| Crystal | Space group | Case | Method | Remark | Result |
|---|---|---|---|---|---|
| CuSi2P3 | Cc | O on P's site, site 4a at 0.12 0.08 0.37, in the growth that favours it most | r2SCAN with HSE06 band edges | - | defect formation energy E^f for a mid-gap Fermi level 2.03 eV |
| monoclinic HfO2 | P21/c | Mg on Hf's site next to Sr on Hf's site | r2SCAN | Mg_Hf–Sr_Hf(-4) may not be converged | complex binding energy (positive = bound) for (Mg$_{Hf}$-Sr$_{Hf}$)$^{4-}$ from Mg$_{Hf}^{2-}$ + Sr$_{Hf}^{2-}$ -0.61 eV |
| Y2MgCu2 | P4/mbm | (100) surface, ending in Y over Cu | r2SCAN | - | surface formation energy 1.30 J m⁻² |
| Ti2Cu3 | P4/nmm | (001) surface, ending in Cu over Ti, Cu, Cu and Ti | r2SCAN | - | vacuum work function 4.68 eV |
| BaN$_8$OSi$_6$(110) surface | #44 | terminated by half a plane of Ba, with N beneath | r2SCAN | - | average surface energy of the two slab faces 1.79 J m⁻²; filled surface-state level above E$_v$ 0.23 eV; offset of the empty surface band minimum below the bulk CBM 0.89 eV; mean surface stress (f$_{xx}$ + f$_{yy}$)/2 (tension positive) -0.3 N/m |
| GaCr(BO3)2 | R-3 | (10-14) surface, ending in 2 O over GaCrB2O2 | r2SCAN+U | - | filled surface-state level above E$_v$ 0.36 eV; offset of the empty surface band minimum below the bulk CBM 0.78 eV; average surface stress (f$_{xx}$ + f$_{yy}$)/2 (positive in tension) 1.9 N/m |
| PrY₃S₆(100) | P2₁/m, monoclinic | S termination above Y and S, from the bulk band edges | r2SCAN | 4f levels left out | conduction band minimum below the vacuum level 4.04 eV |
| LaIrGe3 | I4mm | (001) surface, ending in Ir over 2 Ge | r2SCAN | - | vacuum work function 4.85 eV |
| AsOYZn(101) surface | #129 | Y-terminated, with ZnO beneath | r2SCAN | - | filled surface-state level above E$_v$ 0.15 eV; offset of the empty surface band minimum below the bulk CBM 0.11 eV; average surface stress (f$_{xx}$ + f$_{yy}$)/2 (positive in tension) 0.6 N/m |
| Mg$_2$S$_3$Sr | #164 | antisite magnesium on the strontium sublattice (Mg$_{Sr}$) | r2SCAN with HSE06 band edges | - | 0–0 transition energy for electron capture starting from charge state +1 3.22 eV; reorganization energy for electron capture by the q = +1 defect 1.10 eV; avg. phonon energy (e⁻ capture at q = +1) 30 meV; lower-bound Huang-Rhys factor for capture of an electron by the defect with charge +1 36.8; classical energy barrier to non-radiative electron capture by the defect in charge state +1 1.02 eV; luminescence peak if a centre of charge +1 captures an electron radiatively 2.12 eV |
| NaLuS2 | R-3m | Lu on Na's site, in the growth that favours it most | r2SCAN with HSE06 band edges | further charges may be stable | formation energy at the VBM for charge state +2 -5.30 eV; formation energy at the VBM for charge state +1 -2.22 eV; formation energy at the VBM for charge state 0 1.01 eV |
| AgAuCl$_4$ | #15 | substitutional lithium impurity at the silver site (Li$_{Ag}$) | r2SCAN+rVV10 with HSE06 band edges | - | number of unpaired electrons in the +1 charge state 1; number of unpaired electrons in the 0 charge state 0.00 |
| beta-GaNaO$_2$ | - | oxygen self-interstitial (O$_{i}$) | r2SCAN with HSE06 band edges | - | zero-phonon line energy E$_{ZPL}$ for capture of a hole by the defect with charge -1 3.32 eV; d$_{FC}$ (hole capture, initial charge state -1) 2.61 eV |
| CaPdSi | #14 | dilute As dopant | r2SCAN | it replaces Si | dissolution enthalpy under solute-saturated conditions 1.26 eV; change in volume on solute incorporation 3.4 Å³ per solute atom |
| F$_6$LiSb | #148 | fluorine monovacancy (V$_{F}$) | HSE06 | - | donor level (+/0) above E$_v$ 4.66 eV; donor level (+/0) below E$_c$ 3.11 eV; acceptor level (0/−) above E$_v$ 5.76 eV; acceptor level (0/−) below E$_c$ 2.01 eV |
| IrSiTa(001) surface | #62 | Ir-terminated, with Si beneath | r2SCAN | - | vacuum work function 4.57 eV |